DFT results

Fr2CsH3 (Cmcm) | r2SCAN | E_f: -0.2 eV per atom
La6Y5ScO18 (#14) | r2SCAN | E_f: -3.8 eV per atom
YTe (P63/mmc) | r2SCAN+rVV10 | E_f: -1.6 eV per atom
GaSbSeS2 (Cmc21) | optB88-vdW | E_f: -0.5 eV per atom